Simulation summary

| formula | system | functional | remark | result |
|---|---|---|---|---|
| β-ZrF4 (100) surface | ligand transfer F* + CH3COCl → Cl* + CH3COF, which hands Cl to a top Zr atom (originally bonded to 6 F), 1.54 nm² slab cell | HSE06-D3(BJ)//r2SCAN+rVV10 | r2SCAN+rVV10 missed its lab check on barriers; a higher saddle may lie on the way; a lower path may exist | activation energy from the adsorbed state 0.94 eV; ETS relative to the separated reactants -0.24 eV; reverse activation energy from an intermediate 0.12 eV; Ea,overall (largest rise from any state to a later one, incl. desorption) 1.20 eV |
| otherwise H-saturated Ge(110) | reaction F* + H* → HF(g) (recombinative desorption) at two bonded surface atoms (Ge-F and Sn-H), in-plane supercell area 1.36 nm² | RPBE//r2SCAN+rVV10 | r2SCAN+rVV10 missed its lab check on barriers | forward activation energy 1.82 eV; reverse reaction barrier relative to the adsorbed product state 1.12 eV |
| hydrogenated amorphous silicon, with 10% H (modelled as H12Si108) | reaction Si-Si + CH3OH → Si-OCH3 + H-Si of one molecule with one Si-Si bond, at the bond with the lowest transition state found | rev-vdW-DF2 on r2SCAN+rVV10 geometries | barely checked against measurements; a learned potential made the glass; probably about 0.2 eV too low, to judge by coupled cluster on molecules; includes the molecule's move from another atom, where it may react more easily | activation energy relative to the molecule's lowest-energy state next to the bond 0.85 eV |
| germanium (100)-(2×1) whose dimers each hold one SH and one hydrogen, with all SH on the same side of the row | etch step (*Ge)2(*GeH)Ge(SH) + HF(g) + HF(g) → (*Ge)2(*GeH)GeF + HF(g) + H2S(g) (HF replacing SH, with a second HF as the proton's relay), Ge site with initial Ge–S 2.26 Å and Ge–Ge 2.45/2.46/2.50 Å, 1.28 nm² cell | ωB97M-V//r2SCAN+rVV10 | r2SCAN+rVV10 missed its lab check on barriers | activation energy from the adsorbed state 1.12 eV; Ea,overall (largest rise from any state to a later one, incl. desorption) 1.12 eV |